{"compound": "Ta3Fe7NiPt", "space_group": "P3m1", "method": "r²SCAN", "sizes of spin moments (with spin-orbit coupling, Ni) [μB]": 0.34, "sizes of spin moments (with spin-orbit coupling, Pt) [μB]": 0.25}
{"compound": "Fe₂MnSn", "space_group": "I4mm", "method": "r²SCAN", "sizes of spin moments (with spin-orbit coupling, Fe) [μB]": 2.73, "sizes of spin moments (with spin-orbit coupling, Mn) [μB]": 3.73}